{"formula": "wurtzite GaN", "sg": "P63mc", "case": "Sn on Ga's site next to a vacancy of Ga, charge +1, spin 3/2, about Cs symmetry, nucleus: Ga with 4 N at 1.93 to 1.95 Å, 3.91 Å from the atom with the most spin", "xc": "HSE06", "remark": "the ground state is unsure; the isotropic part lacks core polarization", "isotropic ⁶⁹Ga hyperfine coupling a [MHz]": -31.7, "axial ⁶⁹Ga hyperfine coupling b (A∥ = a + 2b) [MHz]": 1.04}